DFT results

r2SCAN+rVV10 gives lone Ag adatom on a suspended 1H-MoS$_2$ sheet, one layer thick, strained 4% in biaxial tension, with two nearest S vacancies on opposite surfaces (at the site where it adsorbs) (remark: this method missed its lab check) a distance from the sheet's mid-plane of 2.09 Å. r2SCAN+rVV10 predicts that single Zr atom on suspended graphene with a hexavacancy (one C6 ring missing) whose 6 rim atoms are each saturated with one F (at the site where it adsorbs) (remark: this method missed its lab check) has a distance from the sheet's mid-plane of 1.93 Å. r2SCAN+rVV10 gives one Ca atom on free-standing pristine monolayer GaSe (where it lands) (remark: this method missed its lab check) a distance from the sheet's mid-plane of 3.88 Å. r2SCAN+rVV10 predicts that one Fe atom on free-standing single-layer 1H-MoS$_2$ with 3 vacant S columns around one ring (at the energy maximum along the penetration reaction coordinate) has a distance from the sheet's mid-plane of 0.00 Å, a Bader charge of Fe of -0.12 e, a Hirshfeld moment of Fe of 2.00 μB, a net spin moment of 2 μB, a shortest Fe-Mo distance of 2.21 Å and a deformation energy of the sheet of 1.06 eV. r2SCAN+rVV10 predicts that one Cu atom adsorbed on freestanding graphene with an SW defect (at the site where it adsorbs) (remark: this method missed its lab check) has a distance from the sheet's mid-plane of 2.14 Å. r2SCAN+rVV10 predicts that lone Na atom on a free-standing 1H-MoS$_2$ sheet, one layer thick, with Re substituting for one Mo (at the energy maximum along the penetration reaction coordinate) has a distance from the sheet's mid-plane of 0.00 Å, a Bader charge of Na of 0.77 e, a Hirshfeld moment of Na of 0.03 μB, a net spin moment of 0 μB, a shortest Na-Re distance of 2.36 Å and a shortest Na-S distance of 2.36 Å. r2SCAN+rVV10 predicts that free-standing h-BN monolayer with one hexagonal ring removed and its 6 rim atoms each terminated with one H, plus one Ga adatom (at the site with the largest binding energy) has a distance from the sheet's mid-plane of 2.17 Å, a Bader charge of Ga of 0.26 e, a Hirshfeld moment of Ga of 0.53 μB, a net spin moment of 1 μB, a shortest Ga-N distance of 2.49 Å and a shortest Ga-B distance of 2.50 Å. r2SCAN+rVV10 gives one W atom on defect-free freestanding single-layer 1H-MoTe$_2$ (at the energy maximum along the penetration reaction coordinate) a distance from the sheet's mid-plane of 2.74 Å, a Bader charge of W of 0.39 e, a Hirshfeld moment of W of 2.62 μB, a net spin moment of 4 μB, a shortest W-Te distance of 2.54 Å and a shortest W-Mo distance of 2.77 Å.